Computed values

compound; symmetry; case; theory; remark; result
HfSi6C3Ge4; Cm; -; SevenNet-0 (machine-learned potential); -; "VRH shear modulus G 19.09 GPa; E_Hill 54.19 GPa; Poisson's ratio (Hill) 0.419; polycrystalline longitudinal sound velocity 5.079 km s⁻¹; S-wave velocity of the polycrystalline material 1.893 km s⁻¹; Debye temperature from elastic constants 259.4 K"
cubic triuranium silicide; -; -; PBEsol+SOC; doubtful: it includes the strain energy of another functional's geometry; relative energy E_rel (reference: Fmmm structure) 30.35 meV/atom
Pb3P2Se6; P-3; -1% uniaxial deformation along [1-100]; DFT (PBEsol); -; "hole eff. mass (directional harmonic avg.) 0.285 m₀; total energy per atom referenced to zero strain 0.168 meV/atom; uniaxial stress (tension positive) -0.186 GPa"
MoMn2Al5; I4/mmm; -; SevenNet-l3i5 (machine-learned potential); -; "VRH shear modulus G 44.33 GPa; E_Hill 120.5 GPa; elastic modulus C11 189.4 GPa; elastic modulus C12 133.6 GPa; elastic modulus C13 121.6 GPa; elastic modulus C33 158.0 GPa"